| compound | system | method | remark | result |
|---|---|---|---|---|
| chlorinated m-HfO2(-111) with 2.3 terminal Cl and 6.9 bridging Cl per nm² | one impact of a neutral 25 eV Ar atom, θ_i = 0°, aim point 0.1 Å off the centre of the largest gap between the top atoms, impact parameters 0.14 Å to O (0.6 Å below the top) and 1.89 Å to Hf (0.1 Å below the top), T = 0 K, depth zero at the host's topmost atom and positive inward | r2SCAN molecular dynamics | the total energy wasn't well conserved; one trajectory, not a mean | kinetic energy of the projectile (at 1.2 fs) 25.02 eV; kinetic energy of the projectile (at 7.1 fs) 24.96 eV; kinetic energy of the projectile (at 13 fs) 24.54 eV; kinetic energy of the projectile (at 19.1 fs) 23.09 eV; kinetic energy of the projectile (at 25.4 fs) 20.33 eV; kinetic energy of the projectile (at 32.1 fs) 16.94 eV |
| 1L-WS2 | one impact of a neutral 25 eV Ar atom, perpendicular impact 0.1 Å from the topmost W atom, incidence line passing top-layer S atoms at 1.77 Å and 1.80 Å, substrate T = 0 K, depth referenced to the highest host atom, negative values above it | r2SCAN molecular dynamics | one trajectory, not a mean | kinetic energy of the projectile (at 48.3 fs) 2.41 eV; kinetic energy of the projectile (at 63.7 fs) 4.81 eV; kinetic energy of the projectile (at 76.7 fs) 5.65 eV; kinetic energy of the projectile (at 88.8 fs) 6.33 eV; kinetic energy of the projectile (at 100.4 fs) 6.71 eV; kinetic energy of the projectile (at 111.8 fs) 6.79 eV |
| bare Si0.5Ge0.5(100), with buckled dimers (p(2×2)) | one impact of a neutral 35 eV Ar atom, incident along the normal, aimed at a point 0.1 Å from the highest Si atom, on a line that passes 0.10 Å from Si 0.9 Å below the top and 1.97 Å from Ge 3.1 Å below the top, slab at 0 K, depths below the host's highest atom, negative above it | r2SCAN molecular dynamics | one trajectory, not a mean | kinetic energy of the projectile (at 1 fs) 35.02 eV; kinetic energy of the projectile (at 6 fs) 34.93 eV; kinetic energy of the projectile (at 11 fs) 34.39 eV; kinetic energy of the projectile (at 16.1 fs) 32.15 eV; kinetic energy of the projectile (at 21.7 fs) 18.27 eV; kinetic energy of the projectile (at 23 fs) 11.98 eV |
| bare Si(100) p(2x2) slab with tilted dimers | one impact of a neutral 25 eV C atom, incident at 90° to the surface plane, undeflected path 1.79 and 0.84 Å from Si atoms at the top and 1.4 Å below it, respectively, target temperature 0 K, depth increasing inward from the highest host atom | r2SCAN molecular dynamics | one trajectory, not a mean | kinetic energy of the projectile (at 0.4 fs) 25.31 eV; kinetic energy of the projectile (at 3.6 fs) 25.72 eV; kinetic energy of the projectile (at 6.6 fs) 26.46 eV; kinetic energy of the projectile (at 9.7 fs) 27.53 eV; kinetic energy of the projectile (at 12.6 fs) 28.59 eV; kinetic energy of the projectile (at 15.6 fs) 27.26 eV |
| bare (110) face of Mo | one impact of a neutral 50 eV Ar atom, 75° off normal, 0 K slab, initial line of flight 1.79 and 1.24 Å from two Mo atoms of the top layer, depth z positive into the slab from the outermost host atom | r2SCAN molecular dynamics | one trajectory, not a mean | kinetic energy of the projectile (at 0.8 fs) 50.03 eV; kinetic energy of the projectile (at 5 fs) 50.02 eV; kinetic energy of the projectile (at 9.2 fs) 50.01 eV; kinetic energy of the projectile (at 13.4 fs) 50.00 eV; kinetic energy of the projectile (at 17.6 fs) 49.97 eV; kinetic energy of the projectile (at 21.7 fs) 49.97 eV |